First-principles data

Cd3AlGaSnO8 (Cm), +2% biaxial strain in the (010) plane, other dimensions held
functional: PBE
conduction-band effective mass: 0.15 m_0

Na₅CoF₈ (No. 166)
functional: r2SCAN
maximum atom-resolved spin moment: 3.230 μ_B

GeSi5 (Imm2)
functional: PET-OMat-S (machine-learned potential)
G_VRH: 57.95 GPa
E_VRH: 140.9 GPa

HfW₃C₂ (No. 194)
functional: PET-OMAD-S (machine-learned potential)
remark: doubtful: the cell is unstable against strain in DFT
C44: 38.57 GPa